DFT results

Calculations on bis(1-dimethylamino-2-methyl-2-propoxo)nickel adsorbed on bare Cu(111) (coverage 0.67 per nm², intact) with rev-vdW-DF2 (remark: partly dissociated, with a bond stretched by over 18%) yield a shortest bond from adsorbate Ni to surface Cu of 2.42 angstrom.